Computed values

* 4H-carborundum, C self-interstitial (C(i)), 4H polytype, charge 0, spin 1, about Cs symmetry, nucleus: C with 1 C at 1.36 Å and 2 Si at 1.78 Å, part of the defect, 1.36 Å from the atom with the most spin: HSE06 principal ¹³C hyperfine coupling constant of smallest magnitude -6.16 MHz, ¹³C hyperfine tensor eigenvalue with the second-largest absolute value -18.5 MHz, principal ¹³C hyperfine coupling constant of largest magnitude 60.6 MHz, core-polarization contribution to the ¹³C isotropic hyperfine coupling constant -35.0 MHz
* diamond (carbon), B-vacancy complex (B(C)–V(C)), charge 0, spin 1/2, about Cs symmetry, nucleus: C with 4 C at 1.53 to 1.55 Å, 2.43 Å from the atom with the most spin, mean of 2 alike: HSE06 (remark: may be spin-contaminated) principal ¹³C hyperfine coupling constant of smallest magnitude 22.1 MHz, ¹³C hyperfine tensor eigenvalue with the second-largest absolute value 22.2 MHz, principal ¹³C hyperfine coupling constant of largest magnitude 34.9 MHz, core-polarization contribution to the ¹³C isotropic hyperfine coupling constant -4.02 MHz